{"formula": "Zn2CaSr2P4", "sg": "No. 12", "xc": "HSE", "E_form [eV atom⁻¹]": -1.0}
{"formula": "Mg4BeS4Te", "sg": "No. 160", "xc": "GGA-PBEsol", "E_form [eV atom⁻¹]": -1.1}
{"formula": "Hf4CoAl", "sg": "I422", "xc": "GGA-PBEsol", "E_form [eV atom⁻¹]": -0.2}
{"formula": "GaPt3Ti2", "sg": "No. 123", "xc": "LDA", "E_form [eV atom⁻¹]": -0.8}